DFT results

crystal & symmetry & case & method & remark & result \\
\hline
monoclinic intermetallic FePd5 & Cm & - & r2SCAN & - & magnetic moment 0.8 μB/atom \\
SbInSeTe2 & - & neutral Te-on-Se antisite in a sheet, 35-atom cell & LDA & doubtful & electron affinity 4.6 eV \\
trigonal Mg2CdZnTe4 (magnesium cadmium zinc telluride) & P3m1 & vanadium atom occupying a zinc lattice site, on 1 of 4 sublattice sites & PBEsol & doubtful & calculated widest gap near the Fermi level 0.496 eV \\
(100)-oriented orthorhombic intermetallic WMo2 surface & Fmmm & 4.7 Å thick layer & WC & - & work function 3.7 eV \\
hexagonal Re2N (rhenium nitride) & P63/mmc & - & PBE & - & density of states within about 0.2 eV of the Fermi level 0.361 states/eV per atom \\
pyrite-type rhodium ditelluride & - & neutral rhodium vacancy defect, Te-rich environment, 24 atoms per supercell & r2SCAN & - & formation energy -0.4 eV \\
TiMoSi4 & P2/c & - & LAK & - & density of states within about 0.4 eV of the Fermi level 0.356 states/eV per atom \\
(10-10)-oriented hexagonal ordered Si0.5Sn0.5 surface & P63mc & 3.7 Å thick hydrogen-passivated film & PBE & - & ionization potential 4.9 eV \\